{"compound": "Al3 Ga2 P8 Sc3", "space_group": "Cmm2", "method": "LDA", "conduction-band effective mass [mₑ]": 0.32}
{"compound": "Lu3In5", "space_group": "Cmmm", "method": "r2SCAN+SOC", "E_f [eV atom⁻¹]": -0.47}
{"compound": "Ga7Ge5", "space_group": "Cm", "method": "PET-OMAD-S (machine-learned potential)", "remark": "doubtful", "bulk modulus B0 [GPa]": 74}
{"compound": "Pb1 Se3 Sn2", "space_group": "Immm", "system": "+2.25% biaxial strain in the (001) plane", "method": "r2SCAN+rVV10", "energy difference ΔE with respect to the unstrained lattice [meV per atom]": 8.447, "average in-plane stress (tensile positive) [GPa]": 2.062}
{"compound": "Ag2 Al1 Ti1", "space_group": "P4/mmm", "method": "r²SCAN", "remark": "without LO-TO splitting", "ω_max(Γ) [cm⁻¹]": 241}
{"compound": "PtCu2", "space_group": "P-3m1", "method": "mBEEF", "E_f [eV atom⁻¹]": -0.14}
{"compound": "C₈H₄N₂", "space_group": "P2₁/c", "method": "GW (G₀W₀@r2SCAN)", "computed electronic band gap [eV]": 5.90}
{"compound": "Au2 Ge2 Np1", "space_group": "I4/mmm", "method": "MACE-MPA-0 (machine-learned potential)", "remark": "not the ground state", "E_f [eV atom⁻¹]": -0.11}